{"formula": "MoWSe6", "sg": "P4mm", "xc": "r2SCAN", "ρ [g cm⁻³]": 4.490, "average distance from each atom to its closest neighbor [Å]": 2.337, "lattice parameter a [Å]": 6.653, "length of lattice vector c [Å]": 6.296, "Se-site bond distance averaged over the first neighbor shell [Å]": 2.401}
{"formula": "ScAsSeTe2", "sg": "R-3m, #166", "xc": "r²SCAN+D3(BJ)", "ρ [g cm⁻³]": 5.617, "average distance from each atom to its closest neighbor [Å]": 2.812, "lattice parameter a [Å]": 3.965, "length of lattice vector c [Å]": 59.16, "average As-site bond length (6 nearest neighbors) [Å]": 2.813}
{"formula": "CrPt12", "sg": "Im-3", "xc": "PBEsol", "remark": "not the ground state", "ρ [g cm⁻³]": 20.16, "average distance from each atom to its closest neighbor [Å]": 2.621, "lattice parameter a [Å]": 7.332, "average Pt-site bond length (11 nearest neighbors) [Å]": 2.738}
{"formula": "RbMg2Zn2Bi3", "sg": "R-3m, #166", "xc": "r2SCAN", "ρ [g cm⁻³]": 5.947, "average distance from each atom to its closest neighbor [Å]": 2.923, "lattice parameter a [Å]": 4.638, "length of lattice vector c [Å]": 40.10, "average Rb-site bond length (6 nearest neighbors) [Å]": 3.745}
{"formula": "CSe2", "sg": "Pa-3", "case": "at 2 GPa", "xc": "HSE06+D3", "ρ [g cm⁻³]": 3.550, "average distance from each atom to its closest neighbor [Å]": 1.684, "min. NN distance for C [Å]": 1.684}
{"formula": "Ca2ZrTiO6", "sg": "P4/mmm, #123", "xc": "r2SCAN", "ρ [g cm⁻³]": 4.097, "average distance from each atom to its closest neighbor [Å]": 2.113, "lattice parameter a [Å]": 4.009, "length of lattice vector c [Å]": 7.951, "average Ca-site bond length (12 nearest neighbors) [Å]": 2.828}
{"formula": "Hf4AuCu2Ga", "sg": "R-3m, #166", "xc": "r2SCAN", "ρ [g cm⁻³]": 12.95, "average distance from each atom to its closest neighbor [Å]": 2.818, "lattice parameter a [Å]": 4.648, "Hf-site bond distance averaged over the first neighbor shell [Å]": 2.974}
{"formula": "Sn2ZrSeTe5", "sg": "P3m1, #156", "xc": "r²SCAN+D3(BJ)", "ρ [g cm⁻³]": 6.222, "average distance from each atom to its closest neighbor [Å]": 2.889, "lattice parameter a [Å]": 4.022, "average Sn-site bond length (6 nearest neighbors) [Å]": 2.889}